* VPt3S3Se5 [Cm]: r2SCAN+D3(BJ) mean spacing of the layers 5.450 Å
* Mg6ZnGa [Amm2], neutral Mg vacancy (site 2 of 4), 32-atom cell: r2SCAN mean outward shift of the defect site's first shell of neighbours -0.057 Å, largest shift of a host atom 0.213 Å
* Mo$_3$S$_4$Se$_2$Te$_2$W [P3m1, trigonal], Va$_{\mathrm{Se}}^{0}$ (site 2 of 2), 36-atom cell, from the pure elements: PET-MAD-S 1.6+D3(BJ) (machine-learned potential) defect formation energy 2.86 eV
* Ge$_2$LaMgRh (1 0 0) surface [I-4m2, tetragonal], 10.4 Å film: PET-OMat-S (machine-learned potential) surface energy 1.13 J/m2
* Bi$_2$MgNi$_2$Zr (1 1 0) surface [I-42d, tetragonal], 8.7 Å film: r2SCAN surface energy 1.23 J/m2
* S$_3$SeW$_2$ [Imm2, orthorhombic], H$_{\mathrm{i}}^{0}$, 24-atom cell: r2SCAN+D3(BJ) largest shift of a host atom 0.112 Å
* BaO6Cl2 [Fdd2], (010) surface, 6.7 Å film: PBEsol ionization energy 7.27 eV
* AsTe$_2$, slab cut parallel to the (0001) plane, about 11 Å thick: r2SCAN-L calculated band gap 0.00 eV
* CdCoOS (1 0 1) surface [P4/nmm, tetragonal], 10.2 Å film: CHGNet 0.3.0 (machine-learned potential) surface energy 0.24 J/m2
* Ga3Al2PAs4 [Cm]: LDA hole mass (harmonic mean over directions) 0.163 m_e
* As$_5$B$_2$Ga$_4$Sb [P3m1, trigonal], As$_{\mathrm{B}}^{0}$ (site 2 of 2), 36-atom cell, from the pure elements: PBEsol defect formation energy -0.57 eV
* YAuOSe [Cmme], H substituting for O, 1 in 8: r2SCAN substitution energy 5.20 eV
* Ba$_4$ClSbTe$_2$ (1 0 0) surface [I4/mmm, tetragonal], 3.4 Å film: N12 (remark: doubtful: it includes the strain energy of another functional's geometry) surface energy 0.30 J/m2
* Ba$_2$Bi$_2$Cd [Cmc2$_1$, orthorhombic]: PBEsol energy of formation -0.79 eV/atom
* InLa$_6$Sn$_2$ (10-10) surface [P-62m, hexagonal], 7.5 Å film: r2SCAN work function 2.65 eV
* SSe$_3$TaW [P-3m1, trigonal]: HSEsol density of states within about 0.4 eV of the Fermi level 0.276 states/eV per atom
* Pt$_2$Si$_2$Zr [P4/nmm, tetragonal]: PBEsol density of states within about 0.4 eV of the Fermi level 0.435 states/eV per atom
* Mn$_4$MoV [F-43m, cubic], Co$_{\mathrm{Mn}}$, 1 in 16: SCAN+rVV10 density of states within about 0.4 eV of the Fermi level 1.261 states/eV per atom
* AlLaLu$_2$O$_6$ (0 1 0) surface [Pmn2$_1$, orthorhombic], 11.1 Å film: HISS calculated band gap 4.77 eV
* GaHfNi (10-10) surface [P-62m, hexagonal], 5.9 Å film: SG4 calculated band gap 0.00 eV
* Ca$_2$Pd$_6$Si [R-3m, rhombohedral]: r2SCAN density of states within about 0.4 eV of the Fermi level 0.222 states/eV per atom
* Ca$_2$Pd [P31m, trigonal], Ag$_{\mathrm{Pd}}$ (site 2 of 2), 1 in 9: r2SCAN-L density of states within about 0.4 eV of the Fermi level 0.522 states/eV per atom
* CGe$_3$Si$_4$ [Pmm2, orthorhombic], Si$_{\mathrm{Ge}}^{0}$ (site 2 of 2), 32-atom cell, from the pure elements: HSE06 (remark: doubtful: it includes the strain energy of another functional's geometry) defect formation energy -0.04 eV
* Li$_3$MnO$_4$ [Pmn2$_1$, orthorhombic], F$_{\mathrm{O}}$ (site 1 of 3), 6.25% F: PBEsol+U net spin moment of the cell 9 μB, largest spin moment on one atom 3.054 μB